r2SCAN+rVV10 predicts that the Li2H4TeO6 (1 1 0) surface in C2/c has an E_surf of 0.49 J/m^2.